{"compound": "monoclinic LiAsP3O10H", "space_group": "C2, monoclinic", "method": "r²SCAN", "calculated minimum vertical band gap [eV]": 5.011}
{"compound": "alpha-quartz SiO2", "space_group": "P3121, trigonal", "system": "+0.75% biaxial strain in the (0001) plane", "method": "non-SCC DFTB (tight binding)", "energy difference ΔE with respect to the unstrained lattice [meV/atom]": 0.325, "mean biaxial stress (tension positive) [GPa]": 0.554}
{"compound": "trigonal WTaS2Se2", "space_group": "P3m1, trigonal", "method": "r²SCAN", "remark": "doubtful: the average over energy may be far from the value at the Fermi level itself, and can even change the other way", "N(E) within ~0.2 eV of EF [states/eV per atom]": 0.417}
{"compound": "hexagonal AlGaSc2O6", "space_group": "P-6m2, hexagonal", "system": "-2% biaxial strain in the (0001) plane", "method": "DFT-LDA", "mean atomic volume [Å³ per atom]": 10}